DFT results

## Mo<sub>12</sub>IrRhNi<sub>2</sub> [Fm-3]
SevenNet-0 (machine-learned potential) results
mean atomic volume: 15.3 Å³ per atom

## PbSnSeTe(11-20) surface [R3m], 6.6 Å film
GGA-PBEsol results
ionization energy: 4.43 eV

## MnPS<sub>3</sub> [C2/m], sheet, 2 layers
rVV10 results
remark: not the ground state
cleavage energy: 0.34 J/m²

## CdZn2S3 [R3], Cl substituting for S (site 4 of 4), 1 in 12
GGA-PBE results
lattice parameter a: 6.950 Å
lattice constant c: 19.66 Å
doped-site bond distance d<sub>avg</sub>, averaged over the 4 nearest neighbours: 2.678 Å
per-atom volume change ΔV/V<sub>0</sub>: 3.397 %

## BaHfTe3 [Pnma]
PBE0@PBE results
calculated direct band gap: 1.499 eV

## Bi2Te3 [R-3m], sheet, 1 layer
LDA results
ionization energy: 5.52 eV
experiment: Bi2Te3 (R-3m): ionisation energy = 5.3 eV (photoemission threshold)

## K<sub>2</sub>GeAs<sub>2</sub> [Ibam], neutral arsenic-site vacancy, 30-atom cell, from the pure elements
GGA-PBE results
E<sub>form</sub>: 1.40 eV

## VTaO<sub>4</sub> [Cmmm]
GGA-PBE results
net magnetization: 0.33 μB per atom

## dhcp Ag
LDA results
electronic DOS in a window of about ±0.2 eV centered on the Fermi energy: 0.274 states/eV per atom
mean carrier speed at the Fermi energy: 13.51 10⁵ m/s

## ferroelectric LiTaO<sub>3</sub>(11-20) surface [R3c], 7.7 Å film
RPBE results
remark: doubtful: it includes the strain energy of another functional's geometry
surface energy σ: 1.15 J/m²

## NbMn [R-3m]
GGA-PBE results
E<sub>f</sub>: 0.28 eV per atom

## B<sub>3</sub>N<sub>2</sub>P [P3m1], oxygen-for-nitrogen substitution (site 1 of 2), 5.56% O
GGA-PBEsol results
electronic DOS in a window of about ±0.4 eV centered on the Fermi energy: 0.069 states/eV per atom

## fcc Cu, neutral copper interstitial, 27-atom cell, from the pure elements
EAM (force field) results
E<sub>form</sub>: 4.04 eV

## Tl<sub>2</sub>Ga<sub>2</sub>Se<sub>3</sub>Te [P3m1], mercury-for-thallium substitution (next to 3 Se and 1 Tl), 1 in 8
HSE06 results
remark: doubtful: the step to a band edge, which was taken from another method's bands, may not hold here
calculated gap between the highest occupied and lowest unoccupied levels: 0.000 eV

## CdZnO<sub>2</sub>(11-20) surface [R3m], 6.7 Å film
PBE+D3(BJ) results
ionization energy: 5.66 eV

## Ga<sub>2</sub>NAs [P-4m2], neutral gallium-on-arsenic antisite defect, 32-atom cell
LDA results
largest local magnetic moment (spin contribution): 0.000 μ_B